Calculated properties

formula	space group	functional	result	expt.
NiCuSb2	P-3m1, No. 164	r²SCAN	real permittivity ε′ at 633 nm -16; Im(ε) at 633 nm 20	-
Co2Ni3	R-3m, No. 166	r²SCAN	rigidity modulus 104 GPa; E-modulus 269 GPa; transverse contraction ratio 0.30; theoretical density 9.22 g/cm³; B 222 GPa; Ranganathan–Ostoja-Starzewski anisotropy index 1.3	Co0.4Ni0.6 (alloy, Fm-3m): Young's modulus 199.07 GPa (film, electrodeposited), density 9 g/cm³ (film, electrodeposited)
InF3	Pm-3m	HSE	calculated direct gap Eg^dir 6.90 eV; calculated band gap in the presence of spin-orbit coupling 6.12 eV	InF3 (R-3c): band gap 8.2 eV
AuTi3N2	P63/mmc	r²SCAN	reflectance at 450 nm 60 %; reflectance at 550 nm 56 %; reflectance at 633 nm 57 %; reflectance at 650 nm 57 %	-
TiTaNb	Fmm2, No. 42	r²SCAN	Vzz at the Ti nucleus 1.74 ×10²¹ V/m²; quadrupole asymmetry parameter for titanium 0.87; magnitude of the Ti quadrupole coupling constant 10.4 MHz; position of the highest-frequency peak in the titanium NQR spectrum 2.05 MHz; Vzz at the Ta nucleus -4.93 ×10²¹ V/m²; quadrupole asymmetry parameter for tantalum 0.45	-
Na2Ag2TiS4	I-42m, No. 121	r²SCAN+rVV10 shifted to the HSE06 gap	refractive index at 589 nm (E ⊥ c) 2.37; refractive index along the c axis at 589 nm 2.22	-
NaTlCdF6	P4_2nm, No. 102	r²SCAN	Vzz at the Na nucleus 0.62 ×10²¹ V/m²; quadrupole asymmetry parameter for sodium 0.38; magnitude of the Na quadrupole coupling constant 1.56 MHz; position of the highest-frequency peak in the sodium NQR spectrum 0.800 MHz; Vzz at the Tl nucleus 10.8 ×10²¹ V/m²; quadrupole asymmetry parameter for thallium 0.62	-
C9H9N	P2_1/c, No. 14	r²SCAN+rVV10	calculated direct gap Eg^dir 3.64 eV	-
Y3Rh2Ga	P4/mmm, No. 123	r²SCAN	C_abs/V of a small sphere in water (400–700 nm) 20 μm²/μm³; C_abs/V of a small sphere in water (700–1350 nm) 5.8 μm²/μm³	-
Co15O28	P-1, No. 2	r²SCAN+U	mh at 28° to [100] 25 m₀	-
Na4Ce3NpS8	R-3m, No. 166	r²SCAN	number of electrons in occupied 3p states per S atom 4.8; sulfur 3p band centre (filled states only, valence band top at zero) -3.22 eV	-
Nb4Co5Bi5	I-4	r²SCAN	mean atomic volume 19.4 A^3/atom	-
AuTaS3	Pnma	r²SCAN	heat of formation -0.69 eV per atom	-
CaPd6Au2	P4_2/mnm, No. 136	r²SCAN	Vzz at the Ca nucleus 0.66 ×10²¹ V/m²; quadrupole asymmetry parameter for calcium 0.06; magnitude of the Ca quadrupole coupling constant 0.651 MHz; position of the highest-frequency peak in the calcium NQR spectrum 0.139 MHz	-
La3MgAlS7	P6_3, No. 173	r²SCAN	⟨V_Bader⟩(La) 20.9 Å³; ⟨V_Bader⟩(Mg) 5.4 Å³; ⟨V_Bader⟩(Al) 5.0 Å³; ⟨V_Bader⟩(S) 29.3 Å³	-
C12H11NO4	P-1	r²SCAN+rVV10	me* (4° from [1−10]) 3.4 m₀; me* (10° from [110]) 9.7 m₀; conduction-band effective mass at 6° from the normal to the (001) plane 14 m₀	-